Simulation summary

We ran PBEsol at r2SCAN's lattice on S on Si's site in 4H-SiC (space group P63mc) (4H polytype, charge -1, Cs symmetry) and found that its average S–C bond length (3 bonds of the defect S, 96-site supercell, single k-point) is 1.885 angstrom.